Calculated properties

DFT-r2SCAN gives the As-for-Ge substitution at plane 5, site 3 (3 Ge + 1 Si coordination) in a-Ti0.50(Si,Ge)0.50-on-Si0.5Ge0.5 contact sample 9 a volume added by the dopant of 4.88 Å³, an energy left once the dopant is taken out of 0.00037 eV and a volume change left once the dopant is taken out, in size of 0.53 Å³.

PET-MAD (a learned potential) predicts that hydrogen migrating across the O–Si(IV)–O unit around site 16 at a thick interface between Si(001) and SiO2 (model D, total charge +1, 131° and 139° Si–O–Si bridges) has a formation energy relative to the atom in crystalline Si and a host with the same charge of -0.367 eV and a migration barrier of 1.01 eV.

PET-MAD (a learned potential) predicts that Pb migration along the Si⁰–Si²⁺–O path at a rough Si(001)/SiO2 interface (entry 9, Si–Si bond length 2.34 Å, Si–O–Si bond angle 133°) has a formation energy relative to the atom in crystalline Si of 3.58 eV and an energy change in the hop of 0.302 eV.

PET-MAD (a learned potential) gives Te hopping along O-Si⁴⁺-O in amorphous SiO2 with an oxygen vacancy (around 105: Si-O-Si 144° and 167°) at +1.0% strain a formation energy relative to the atom in crystalline Si of 2.35 eV and an energy change in the hop of -0.844 eV.

r2SCAN (VASP, four layers) gives oxygen on Mo(110) a O adsorption energy at 1/4 ML of -4.44 eV, a O adsorption energy from 1/4 to 1/2 ML of -4.14 eV, a change in work function at 1/4 ML of -0.02 eV and a upright O vibration at 1/4 ML of 488 cm⁻¹.

a tunnelling model on r2SCAN (VASP, relaxed, force limit: 0.01) predicts that S substituting for Si in atomic layer 2 of the interface between amorphous Co0.50Si0.50 and Si (site 4, coordinated by 1 Co and 4 Si, sample 2) has a log10 of the contact resistivity in Ω cm² of -9.36.

PET-MAD (a learned potential) predicts that O on Ag(111) under +6% strain has a O adsorption energy at 1/4 ML of -1.74 eV, a O adsorption energy from 1/4 to 1/2 ML of -0.646 eV, a O adsorption energy from 1/2 to 1 ML of 0.736 eV and a upright O vibration at 1/4 ML of 275 cm⁻¹.

OrbMol (a learned potential, on PBE0 structures) predicts that the insertion of GeF(OH) into H3Sn-Cl has a binding energy of the complex of 27.96 kJ/mol, an insertion barrier of 45.66 kJ/mol and a reaction energy of -48.28 kJ/mol.

PET-MAD (a learned potential) predicts that a Σ17(530) boundary in copper whose interstice 1 is occupied by carbon has a segregation energy per defect of -0.571 eV, a boundary energy of 0.661 J/m² and an excess volume of 0.338 Å.

r2SCAN (our DFT code, unrelaxed) predicts that selenium incorporated in the film on the silicon site surrounded by 2 titanium and 3 silicon atoms (site 3) in sample 18 of silicon contacted with amorphous Ti0.50Si0.50 has a segregation energy from the bulk of -1.60 eV and a shift of the electron barrier of -0.468 eV.

a tunnelling model on HSE06 (VASP, unrelaxed) gives In for Si in plane 4 (site 6, with 4 Si as neighbours) at a contact of amorphous Ti0.50Si0.50 on Si, wide sample 8 a log10 of the contact resistivity in Ω cm² of -9.00.

LDA (CP2K, on a learned potential's structure) gives the Cu Σ17(530) GB with S substituting for Cu at the small-volume site a specific resistance of 0.4906 fΩ m².

PET-MAD (a learned potential) predicts that an O-covered Pt monolayer on Pt/Nb(110) under a strain of +2% has a O adsorption energy at 1/4 ML of -2.84 eV, a O adsorption energy from 1/4 to 1/2 ML of -2.11 eV, a O adsorption energy from 1/2 to 1 ML of -0.984 eV and a upright O vibration at 1/4 ML of 350 cm⁻¹.

r2SCAN (VASP, relaxed, force limit: 0.01) gives Sb for Si in plane 2 (site 4, with 2 Ti and 3 Si as neighbours) at a contact of amorphous Ti0.50Si0.50 on Si, sample 23 a segregation energy from the bulk of -1.45 eV, a shift of the electron barrier of -0.224 eV and a volume added by the dopant of 8.19 Å³.

PET-MAD (a learned potential) predicts that O adsorbed on monolayer Re on Os/Pt(111) under -2% strain has a O adsorption energy at 1/4 ML of -4.26 eV, a O adsorption energy from 1/4 to 1/2 ML of -4.38 eV, a O adsorption energy from 1/2 to 1 ML of -3.80 eV and a upright O vibration at 1/4 ML of 523 cm⁻¹.

HSE06 with spin–orbit coupling predicts that As substituting for Si in atomic layer 1 of the interface between amorphous Ti0.50Si0.50 and Si (site 3, coordinated by 4 Ti and 2 Si, sample 14) has a segregation energy from the bulk of -0.88 eV and a shift of the electron barrier of -0.0475 eV.